DFT results

rev-vdW-DF2 run on adsorbed [Pt(acac)2] on the (111) surface of platinum, acac: acetylacetonate finished: shortest Pt_ads–Pt_surf distance = 2.87 angstrom, shortest C-Pt distance (adsorbate C, surface Pt) = 2.24 angstrom, max. C-C bond length (adsorbate) = 1.50 angstrom, r_max(Pt–O), adsorbate-internal bonds = 2.00 angstrom, intra-adsorbate C–O bond length = 1.27 angstrom